Computed values

Within rMS-RPBEl, silyl fluoride [P2_1/c] is found to have a conduction-band effective mass of 1.03 mₑ.
CdLi4N2 [C2/m] (biaxially strained by +2.4% in the (0001) plane) was studied in hybrid DFT (HSE06) (remark: doubtful), where its conduction-band effective mass equals 0.57 mₑ.
Mg4RbSb3 [P4/mmm] (under uniaxial strain of +1% in the [001] direction) was studied in DFT (r2SCAN), where its conduction-band effective mass equals 0.38 mₑ.
Ba4NaO12Ta3 [Im-3m] was studied in DFT (r2SCAN), where its conduction-band effective mass equals 0.83 mₑ.
Within hybrid DFT (HSE06), BeMg2Se2Te [P3m1] is found to have a conduction-band effective mass of 0.21 mₑ.
Within DFT (PBEsol), AgBGeSe4 [I-4] (remark: doubtful) is found to have a conduction-band effective mass of 0.17 mₑ.
Within SCAN, HgN3O6Tl [R3] is found to have a conduction-band effective mass of 0.42 mₑ.
Within optPBE-vdW, C4H4TlI3N2 [P-1] (remark: doubtful) is found to have a conduction-band effective mass of 1.95 mₑ.
Within hybrid DFT (HSE06), Cu2K2STe [Amm2] (fixed Rb2Cu2STe cell) is found to have a conduction-band effective mass of 0.40 mₑ.
ClF6K [R-3m] (biaxially strained by +0.8% in the (11-20) plane) was studied in hybrid DFT (HSE06) (remark: doubtful: two programs disagree under PBEsol), where its conduction-band effective mass equals 1.77 mₑ.
Within AM05, Cs2Te3 [Cmc2_1] (under uniaxial strain of -1% in the [100] direction) is found to have a conduction-band effective mass of 0.48 mₑ.
A sheet of Ga2InSe2Te (uniaxial ΔL/L0 = +1% along the in-plane direction orthogonal to a shortest lattice vector) was studied in SCAN, where its conduction-band effective mass equals 0.17 mₑ.
Within DFT (r2SCAN), Br2ClCs2Hg2I3 [Pm] (under uniaxial strain of -0.8% in the [001] direction) is found to have a conduction-band effective mass of 0.62 mₑ.
Within rVV10, C4H9NO4Se [Pc] ((001)-plane biaxial strain: +1.6%, cell clamped out of plane) (remark: doubtful) is found to have a conduction-band effective mass of 2.65 mₑ.
Within DFT-LDA, CaMgRb2Sb2 [P-4m2] (fixed Rb2CaMgBi2 cell) is found to have a conduction-band effective mass of 0.15 mₑ.
Within rVV10, C12H16CdN2O8 [C2/m] (external pressure of 3 GPa) is found to have a conduction-band effective mass of 1.64 mₑ.
InNaSe2 [I-42d] was studied in hybrid DFT (HSE06), where its conduction-band effective mass equals 0.24 mₑ.
Within DFT-LDA, Pb3Cd2S5 [I4/mmm] (+1.5% biaxial strain in the (100) plane, other dimensions held) is found to have a conduction-band effective mass of 0.23 mₑ.
Within GLLB-SC, wurtzite aluminum nitride is found to have a conduction-band effective mass of 0.32 mₑ.
AlSbSeZn [R3m] was studied in HLE17, where its conduction-band effective mass equals 0.16 mₑ.
BaO8Pb2Ta2 [R3m] was studied in LAK, where its conduction-band effective mass equals 1.03 mₑ.
CdSbO2F [P21/m] (+1% uniaxial strain along [010]) was studied in rev-vdW-DF2, where its conduction-band effective mass equals 1.23 mₑ.
Within r²SCAN+SOC, Mg3Cd4Se7 [R3m] is found to have a conduction-band effective mass of 0.16 mₑ.
Within DFT (PBEsol), CsKSeTe [P3m1] is found to have a conduction-band effective mass of 0.29 mₑ.
GaBN2 [P3m1] was studied in DFT (r2SCAN), where its conduction-band effective mass equals 0.35 mₑ.
Within r²SCAN+rVV10, C2H4Sb4 [Cc] is found to have a conduction-band effective mass of 0.47 mₑ.
Within DFT (PBEsol), BaHfO6P2 [R-3] is found to have a conduction-band effective mass of 0.73 mₑ.
Within DFT (r2SCAN), Mg4O7Zn3 [R-3m] is found to have a conduction-band effective mass of 0.36 mₑ.
Within DFT (PBEsol), beta-magnesium molybdate [C2/m] (under uniaxial strain of +4.5% in the [100] direction) is found to have a conduction-band effective mass of 3.02 mₑ.
C5H12Cl2N4OZn [P-1] (external pressure of 1.5 GPa) was studied in mTASK (remark: doubtful), where its conduction-band effective mass equals 4.90 mₑ.
Within mBJ, zircon-type scandium orthophosphate [I4_1/amd] (under uniaxial strain of +1.6% in the [100] direction) is found to have a conduction-band effective mass of 7.00 mₑ.
Within DFT (r2SCAN), CdMgO4Zn2 [R3m] (biaxially strained by +1% in the (11-20) plane) is found to have a conduction-band effective mass of 0.21 mₑ.